{"compound": "La2CoNi3Sb4", "space_group": "P-4m2, #115", "method": "DFT-r2SCAN", "volume [Å3/atom]": 20}
{"compound": "HfTa2Rh5", "space_group": "Pbam, #55", "method": "DFT-r2SCAN", "volume [Å3/atom]": 16}
{"compound": "Fe9Ti7O24", "space_group": "P1, #1", "method": "r2SCAN+U", "volume [Å3/atom]": 11}
{"compound": "Sc12Fe6Ga", "space_group": "Im-3, #204", "method": "DFT-r2SCAN", "volume [Å3/atom]": 19}
{"compound": "SrMn4O8", "space_group": "R-3m, #166", "method": "r2SCAN+U", "volume [Å3/atom]": 14}
{"compound": "SrYPdSe3", "space_group": "Cmcm", "method": "DFT-r2SCAN", "volume [Å3/atom]": 25}
{"compound": "(H3O)C2O2Cl3·5H2O", "space_group": "P-1, #2", "method": "r2SCAN+rVV10", "volume [Å3/atom]": 10}
{"compound": "C17H13CuN3O6", "space_group": "C2, #5", "method": "r2SCAN+rVV10", "volume [Å3/atom]": 9}
{"compound": "SrSc2(SeO3)4", "space_group": "P-1, #2", "method": "DFT-r2SCAN", "volume [Å3/atom]": 15}
{"compound": "ScFeRu2C", "space_group": "P4/mmm, #123", "method": "DFT-r2SCAN", "volume [Å3/atom]": 13}
{"compound": "Am2ON", "space_group": "R-3m, #166", "method": "DFT-r2SCAN", "volume [Å3/atom]": 16}
{"compound": "K2ThSi3O9", "space_group": "P63/m, #176", "method": "DFT-r2SCAN", "volume [Å3/atom]": 16}